{"formula": "reaction SiCl* → Cl* + Si* on Ni-terminated δ-Ni2Si(100) (axes b < a < c) precovered with 15.3 Si per nm²", "case": "1.05 nm² cell", "xc": "rev-vdW-DF2", "remark": "the barrier may be too high, as the path starts above the reactants' lowest state", "length of the breaking Si-Cl bond in the transition state [angstrom]": 2.51, "absolute value of the transition-state imaginary frequency, frozen slab [cm⁻¹]": 72, "q_ads(TS), net Bader charge [e]": -0.23, "change in forward activation energy on including zero-point energy [eV]": -0.04}